Calculated properties

- Zr5Fe4Co in P4/mmm, (110) surface, 8.8 Å film: DFT-r2SCAN surface energy σ 1.88 J m⁻²
- scandium niobium oxide (ScNbO$_{4}$) in C2/m, no. 12, (100) face, 12.3 Å slab: HSE12s (remark: doubtful: it includes the strain energy of another functional's geometry) surface energy σ 1.12 J m⁻²
- vanadium molybdenum carbide (VMo$_{2}$C$_{2}$) in R-3m, no. 166, (11-20) face, 10.3 Å slab: mBEEF (remark: doubtful: it includes the strain energy of another functional's geometry) surface energy σ 2.85 J m⁻²
- Cu$_{2}$HfSSe$_{2}$ in C2/m, no. 12, (001) face, 13.3 Å slab: r2SCAN+D3(BJ) (remark: doubtful: it includes the strain energy of another functional's geometry) surface energy σ 0.60 J m⁻²
- Hf-Pt-Pd compound HfPt$_{3}$Pd$_{4}$ in Immm, no. 71, (010) face, 6.0 Å slab: SevenNet-l3i5 (machine-learned potential) surface energy σ 1.60 J m⁻²
- hafnium titanium phosphide (HfTi$_{3}$P$_{2}$) in I4mm, no. 107, (100) face, 3.6 Å slab: SCAN+rVV10 (remark: doubtful: it includes the strain energy of another functional's geometry) surface energy σ 2.27 J m⁻²
- Ag$_{2}$InGaSe$_{2}$Te$_{2}$ in C2, no. 5, (100) face, 12.5 Å slab: r2SCAN+D4 (remark: doubtful: it includes the strain energy of another functional's geometry) surface energy σ 0.64 J m⁻²
- CaAu3Sn3 in P21/m, (010) surface, 9.4 Å film: DFT-HSE06 (remark: doubtful: it includes the strain energy of another functional's geometry) surface energy σ 0.61 J m⁻²